DFT results

ZrNbN2 [P-1, no. 2] | PBE (remark: doubtful: it includes the strain energy of another functional's geometry) | configurational energy (Pmma ordering taken as zero): -20.74 meV per atom
zincblende Si0.5Ge0.5 [F-43m, no. 216] | LDA | configurational energy (Pmma ordering taken as zero): 7.812 meV per atom